Q: What does HSE give for Cm2H4Se in R-3m?
A: The theoretical lowest direct bandgap is 2.24 eV and the theoretical fundamental gap including spin–orbit effects is 1.94 eV.

Q: What does HSE give for the potassium cobalt oxide K2Co3O6 in C2?
A: The theoretical lowest direct bandgap is 2.88 eV.

Q: What does HSE give for C10H10O2 in P-1?
A: The theoretical lowest direct bandgap is 3.14 eV and the theoretical fundamental gap including spin–orbit effects is 3.11 eV.

Task: estimate the HSE result for 2H-LiTaSe2 in P63/mmc.
Answer: theoretical lowest direct bandgap 1.81 eV, theoretical fundamental gap including spin–orbit effects 0.99 eV and theoretical spin-orbit-corrected direct band-gap energy 1.56 eV

Q: What does HSE give for the silver cobalt fluoride Ag2CoF4 in Pbca?
A: The theoretical lowest direct bandgap is 2.23 eV.

Task: estimate the HSE result for RbMnCl3·2H2O in P-1.
Answer: theoretical lowest direct bandgap 5.29 eV

Q: What does r²SCAN give for Fr2AgBiF6 in Fm-3m?
A: The theoretical lowest direct bandgap is 4.01 eV, the theoretical fundamental gap including spin–orbit effects is 2.84 eV and the theoretical spin-orbit-corrected direct band-gap energy is 3.32 eV.

Q: What does r²SCAN give for F1 H3 K1 O3 P1 in P21/c?
A: The theoretical lowest direct bandgap is 7.40 eV.

Task: estimate the HSE result for C7H13O8N in P1.
Answer: theoretical lowest direct bandgap 6.41 eV and theoretical fundamental gap including spin–orbit effects 6.41 eV

Task: estimate the HSE result for the strontium ytterbium fluoride Sr4YbF10 in I4/mmm.
Answer: theoretical lowest direct bandgap 2.30 eV, theoretical fundamental gap including spin–orbit effects 1.63 eV and theoretical spin-orbit-corrected direct band-gap energy 1.66 eV

Q: What does HSE give for C4H20MnN2O10S2 in P-1?
A: The theoretical lowest direct bandgap is 5.95 eV.

Q: What does HSE give for the francium sodium aluminum fluoride Fr2NaAl3F12 in R-3m?
A: The theoretical lowest direct bandgap is 9.09 eV, the theoretical fundamental gap including spin–orbit effects is 8.93 eV and the theoretical spin-orbit-corrected direct band-gap energy is 8.93 eV.

Q: What does r²SCAN give for the tantalum osmium antimonide TaOsSb in F-43m?
A: The theoretical lowest direct bandgap is 2.02 eV and the theoretical fundamental gap including spin–orbit effects is 0.72 eV.

Q: What does HSE give for Cu1 Mg1 O7 P2 in P-1?
A: The theoretical lowest direct bandgap is 4.41 eV.

Task: estimate the HSE result for C10H13BiCl2O2 in P-1.
Answer: theoretical lowest direct bandgap 4.37 eV, theoretical fundamental gap including spin–orbit effects 3.91 eV and theoretical spin-orbit-corrected direct band-gap energy 3.92 eV

Q: What does r²SCAN give for Li2TaNbRu2Si2 in P-4m2?
A: The theoretical lowest direct bandgap is 1.66 eV and the theoretical fundamental gap including spin–orbit effects is 0.48 eV.